Computed values

| compound | symmetry | method | formation enthalpy [eV per atom] |
|---|---|---|---|
| BaPdInSn | R3m | rev-vdW-DF2 | -0.54 |
| SrLaSi4 | I-4m2 | LDA | -0.59 |